Simulation summary

DFT-PBEsol run on cubic indium oxide (remark: doubtful: it includes the strain energy of another functional's geometry) finished: formation enthalpy = -1.7 eV per atom [experimental value: formation enthalpy -925.79 kJ/mol (cubic, 298.15 K)]
LAK run on rock-salt SrO (Fm-3m) finished: formation enthalpy = -3.0 eV per atom [experimental value: formation enthalpy -589.1 kJ/mol, or -3.053 eV/atom (298 K)]
RPBE run on Sc5In2GaN8 (No. 8), +1.5% uniaxial strain along [100], other dimensions held finished: calculated VBM–CBM gap = 1.1 eV
DFT (LDA) run on MoV3Se8 (No. 12) finished: formation enthalpy = -0.6 eV per atom